DFT results

At the r2SCAN meta-GGA level, an O atom (bonded to 2 In and 1 Ga; 2.73 Å from the defect) at interstitial H (charge +1; as a hydroxyl; nearest metals In at 2.4 Å, Zn at 2.5 Å, Zn at 2.6 Å, In at 2.6 Å and Ga at 2.7 Å) in glassy InGaZnO4 (remark: such values missed their lab check; a learned potential made the glass) shows a ¹⁷O NMR quadrupolar coupling parameter C_Q of 3.26 MHz and an electric field gradient asymmetry parameter of 0.56.
At the r2SCAN meta-GGA level, O diffusing interstitially in AlRu (Pm-3m, #221) (highest saddle point along the three-dimensional migration path, O adjacent to 3 Al and 2 Ru) (remark: rough, from a coarse k-mesh) shows a trace of the relaxation volume tensor of 11.7 Å3.
At the rev-vdW-DF2 level, single Rh atom on freestanding 1H-phase TaS2 monolayer with two S vacancies on opposite faces at nearest sites (remark: the same calculation in r2SCAN+rVV10 missed its lab check) shows a depth of the deepest binding site below the free-atom energy (positive if bound) of 6.95 eV, a transition-state energy for penetration relative to the free atom of -5.39 eV, an energy at the most stable site relative to bulk Rh of -0.84 eV, an energy of the penetration transition state referenced to bulk Rh of 0.72 eV, an energy at the most stable site relative to an adatom on the pristine sheet of -2.29 eV and a transition-state energy for passing through the sheet, relative to an adatom on the pristine sheet of -0.73 eV.
At the r²SCAN+rVV10 level, the reaction HfCl4 → HfCl3* + Cl* at a full inhibitor layer of benzaldehyde (bound by benzaldehyde → C7H5O* + ½ H2; 2.5 per nm²) on clean ruthenium (0001) surface (surface cell area 1.57 nm²) (remark: not checked against measurements; the inhibitors move aside, over an unknown barrier) shows a ΔE_TS (vs. separated reactants) of 0.04 eV, an activation energy from the adsorbed state of 1.35 eV, a ΔE_TS = E_TS(with inhibitor) − E_TS(without inhibitor), best site on each surface of 2.86 eV and a reaction energy before product desorption, relative to the separated reactants of -0.81 eV.
At the r²SCAN-D4/SMD//B3LYP-D4 level, Si-H scission by OH⁻ (aq., Si(OSiH3)3-H cluster for native Si oxide) (with 3 extra explicit water molecules and 1 M etchant, via an associative route) (remark: this method missed its lab check) shows a Gibbs free energy of the reactant complex relative to the separated reactants at 25 °C of 36.0 kJ mol⁻¹, an activation free energy ΔG‡ from the isolated reactants to TS1 at 25 °C (H transfer with formation of the Si-O bond) of 34.5 kJ mol⁻¹, a G(first intermediate, adduct) − G(separated reactants) at 25 °C of 1.8 kJ mol⁻¹, a Gibbs energy at 25 °C of the second transition state, where the silicon–hydrogen bond breaks, referenced to infinitely separated reactants of 40.3 kJ mol⁻¹, a G_rel of intermediate 2 after bond scission and attachment of a new group to the center (25 °C, reference: separated reactants) of 13.6 kJ mol⁻¹ and a ΔG(TS3, 2 H transfers) vs. separated reactants at 25 °C of 10.1 kJ mol⁻¹.
At the PBE0-D3(BJ)//ωB97X-D3(BJ) level, the appearance of Cl⁺ from gaseous MoClI under electron impact (co-products: MoI + 2 e⁻) (remark: not checked against measurements) shows a thermochemical threshold E_th(0 K) of 16.78 eV.
At the r²SCAN+rVV10 level, the etch step (*O)2SiF2 + PF3(g) → (*O)SiF3 + *OPF2 (PF3 breaking the Si-O back bond) on OH-terminated α-quartz SiO2(0001) (geminal silanols, 9.7 OH/nm²) (cell area 1.44 nm²) (remark: this method missed its lab check on barriers) shows an activation barrier relative to the adsorbed reactants of 3.00 eV, a transition state energy E_TS referenced to the free reactants of 2.72 eV, an E_a,rev of 1.21 eV and an overall E_a (max. rise from any state to a later state) of 3.00 eV.
At the r2SCAN meta-GGA level, an O atom (bonded to 4 Zn; 3.29 Å from the defect) at interstitial H (charge +1; as a hydroxyl; nearest metals Zn at 2.3 Å, Zn at 2.4 Å, Zn at 2.4 Å, Zn at 2.6 Å and Zn at 2.6 Å) in a-In-Zn-O (cation ratio In:Zn = 1:3) (remark: such values missed their lab check; a learned potential made the glass) shows a ¹⁷O NMR quadrupolar coupling parameter C_Q of -1.31 MHz and an electric field gradient asymmetry parameter of 0.81.